{"formula": "BaIr2Si2", "sg": "P21/c", "case": "dilute Zn solute", "xc": "r2SCAN", "remark": "it replaces Si", "heat of solution at saturation [eV]": 0.15, "change of volume [Å³ per solute atom]": 4.1}
{"formula": "zinc metaarsenite", "sg": "P21/c", "case": "germanium substituting for arsenic, Wyckoff site 4e at 0.01, 0.73, 0.09, growth conditions giving the lowest defect formation energy", "xc": "r2SCAN+rVV10 with HSE06 band edges", "formation energy with Fermi level in mid gap [eV]": 1.64}